crystal & system & functional & remark & result \\
\hline
decomposition of adsorbed CC(O)O to adsorbed CO₂ and adsorbed atomic carbon on the Rh(100) surface & - & RPBE//rev-vdW-DF2 & - & Ea from the adsorbed reactant 0.34 eV \\
chd* → cyclo[CH₂CHCHCHCHCH]* + H* over iridium (111) precovered with 2.9 CH₂CHCH₂ adsorbates per nm² & 1.03 nm² cell, chd: 1,3-cyclohexadiene & RPBE//rev-vdW-DF2 & the layer rearranges into a higher form than its reference, and a lower one may exist; the reactant is unbound in this method, so this means little & Ea from the adsorbed reactant 0.78 eV \\
SiH₃CH₃* → SiH₂CH₃* + H* on Si-terminated TaSi₂(101̄2) with 11.8 Si/nm² preadsorbed & 1.53 nm² cell & rev-vdW-DF2 & this method missed its lab check on clean surfaces' barriers & Ea from the adsorbed reactant 0.59 eV; ETS − E(separately adsorbed products) 1.71 eV; TS energy vs. gas-phase reactant 0.18 eV \\
the reaction (CH3)2NNH2* → N(CH3)2* + NH2* on Ru(0001) precovered with 2.5 acac per nm² & 1.59 nm² cell, acac: acetylacetonate & RPBE//rev-vdW-DF2 & - & Ea from the adsorbed reactant 0.45 eV \\
reaction Al(N(CH3)2)(hfac)* → Al(N(CH3)2)* + hfac* on Al/Cu-terminated η2-CuAl(001) (axes b < c < a) & hfac: hexafluoroacetylacetonate & rev-vdW-DF2 & this method missed its lab check; the barrier may be too low, as DFT didn't follow the whole path & Ea from the adsorbed reactant 1.50 eV \\
CH₃C(CH₂)NC(CH₂)NCH(CH₂)CH₂* dissociation to CH₂CH(CH₂)NC(CH₂)NC(CH₂)CH₂* and H* on NiSi(010) with mixed Ni/Si termination (indexed with b < a < c) & - & r²SCAN+rVV10//rev-vdW-DF2 & the same calculation in rev-vdW-DF2 missed its lab check & Ea from the adsorbed reactant 0.68 eV \\
H₂* dissociation to 2 H* on Mo(321) pre-covered with 7.2 Br atoms/nm² & 1.11 nm² cell & RPBE//rev-vdW-DF2 & - & Ea from the adsorbed reactant 0.13 eV; ETS − E(separately adsorbed products) 1.41 eV; TS energy vs. gas-phase reactant 0.19 eV; transition-state destabilisation relative to the clean surface, both energies referenced to the gas (positive = less stable) 0.43 eV \\
reaction Co(iPr-dad)2* → Co(iPr-dad)* + iPr-dad* on Si-terminated CoSi2(111) precovered with 16.1 Si per nm² & 1.49 nm² cell, iPr-dad: 1,4-diisopropyl-1,4-diazabutadiene & rev-vdW-DF2 & this method missed its lab check on clean surfaces' barriers; the surface itself rearranges; only an estimate, as no saddle converged & Ea from the adsorbed reactant 1.59 eV; TS energy vs. gas-phase reactant -0.01 eV \\
Si₂H₆* → SiH₃SiH₂* + H* on Si-terminated C54-TiSi₂(111) with 5.9 I/nm² preadsorbed & 1.36 nm² cell & RPBE//rev-vdW-DF2 & the layer has a lower arrangement that the search missed; the surface itself rearranges; the layer rearranges into a higher form than its reference, and a lower one may exist; the reactant is unbound in this method, so this means little & Ea from the adsorbed reactant 1.09 eV \\
the reaction CH3C(CH3)NC(CH3)NCH(CH2)CH2* → CH3C(CH2)NC(CH3)NCH(CH2)CH2* + H* on Al-terminated NiAl(100) & - & r²SCAN+rVV10//rev-vdW-DF2 & the same calculation in rev-vdW-DF2 missed its lab check & Ea from the adsorbed reactant 1.32 eV \\
MoO₂I* → MoO₂* + I* on the Mo/Si-terminated (110) surface of tetragonal MoSi₂ & - & RPBE//rev-vdW-DF2 & the saddle has no imaginary mode on a rigid slab & Ea from the adsorbed reactant 0.48 eV \\
reaction Hf(cyclo[C(CH2)CHCHCHCH])(MeCp)* → Hf(MeCp)* + cyclo[C(CH2)CHCHCHCH]* on Hf/N-terminated HfN(100) & - & rev-vdW-DF2 & this method missed its lab check; an adsorbate's ring lies on the surface, and has nearly left its metal; the barrier may be far too high, as the path may not begin at the reactant's lowest pose; DFT didn't follow the whole path & Ea from the adsorbed reactant 1.51 eV \\